DFT results

When La$_{3}$B$_{2}$ [No. 65] is calculated with DFT (r2SCAN), the density is 5.84 g/cm³, the cohesive energy is 4.98 eV/atom and the states at Fermi level is 0.81 per eV per atom.